Calculated properties

compound; system; method; remark; interatomic distance across the newly formed Mo–F bond in the relaxed product [Å]; interatomic distance across the newly formed Cl–Al bond in the relaxed product [Å]
amorphous Al2O3 bearing 7.2 fluorine atoms per square nanometer; reaction MoCl5 → MoCl4* + Cl*, lateral cell area: 1.11 nm²; r2SCAN+rVV10; "one patch of a glass that a learned potential made; the slab has a lower form"; 2.11; 2.24